Simulation summary

At the HSE06 level, Ba3Ga2As4 (space group C2/m) shows a theoretical band gap of 0.22 eV.
At the HSE06 level, Rb2F3 (space group Cmc2_1) shows a theoretical band gap of 2.44 eV.
According to HSE06, FrMn(SeO4)2 (space group C2/m) has a theoretical band gap of 2.79 eV.
In experiments on PbSnF4 (fluorite, Fm-3m), the band gap is 3.5 eV (quenched to room temperature). According to HSE06, α-PbSnF4 has a theoretical band gap of 4.24 eV.
At the HSE06 level, CaAgAs (space group P6_3/mmc) shows a theoretical band gap of 0.31 eV.
At the HSE06 level, MgTlSb (space group Pnma) shows a theoretical band gap of 0.61 eV.
According to HSE06, Mg2ScNbN4 (space group P2/m) has a theoretical band gap of 1.09 eV.
According to r2SCAN+rVV10, Cs3Ge2Cl9 (space group P3m1) has a theoretical band gap of 1.75 eV.
According to r2SCAN+rVV10, Bi2ZnS4 (space group Fd-3m) has a theoretical band gap of 0.57 eV.
At the r2SCAN level, KAc2IrO6(O2) (space group P2/m) shows a theoretical band gap of 0.00 eV.
According to HSE06, AgHg2PdF8 (space group P2/m) has a theoretical band gap of 1.89 eV.
At the HSE06 level, CsAlW2O8 (space group P-3m1) shows a theoretical band gap of 6.30 eV.
According to HSE06, EuUBr6 (space group C2/c) has a theoretical band gap of 1.19 eV.
At the r2SCAN+U level, Cu2NiF6 (space group C2/c) shows a theoretical band gap of 1.66 eV.
As measured, CuAlSnSe4 (tetragonal) has a band gap of 1.9 eV. According to r2SCAN+rVV10, CuAlSnSe4 (space group I-4) has a theoretical band gap of 0.91 eV.
According to r2SCAN+rVV10, Tl3Pu2O7 (space group Cmmm) has a theoretical band gap of 0.00 eV.
At the HSE06 level, RhPt6Sb (space group P4/mmm) shows a theoretical band gap of 0.00 eV.
According to HSE06, C6H8ClNO2 (space group P-1) has a theoretical band gap of 3.96 eV.
According to r2SCAN, Sc2CH2 (space group P-3m1) has a theoretical band gap of 0.00 eV.
According to HSE06, Pr2Zr2O5Se2 (space group I4/mmm) (remark: 4f levels left out) has a theoretical band gap of 2.79 eV.
According to HSE06, BaAlIO6 (space group P312) has a theoretical band gap of 4.78 eV.
According to HSE06, BaAsO2Cl (space group Cmcm) has a theoretical band gap of 4.20 eV.
According to HSE06, BaSrBiAt (space group R3m) has a theoretical band gap of 1.40 eV.
At the HSE06 level, CaLaCoFeO6 (space group Pc) shows a theoretical band gap of 1.22 eV.
According to HSE06, Li4Pa3PuSe8 (space group R-3m) has a theoretical band gap of 0.00 eV.
At the HSE06 level, BaSr2Mn2Si4O14 (space group C2) shows a theoretical band gap of 3.56 eV.
According to HSE06, chalcopyrite MgSnSb2 has a theoretical band gap of 1.03 eV.
According to HSE06, KBH4 (space group R-3m) has a theoretical band gap of 7.39 eV.
According to HSE06, Tl2RuBr6 (space group C2/m) has a theoretical band gap of 1.29 eV.
According to r2SCAN+rVV10, Sr2SnSeS3 (space group Ama2) has a theoretical band gap of 2.62 eV.
According to HSE06, Rb2NaReO4 (space group I-4) has a theoretical band gap of 2.93 eV.
According to r2SCAN, Ba2Cu3InGe4 (space group P-4m2) has a theoretical band gap of 0.00 eV.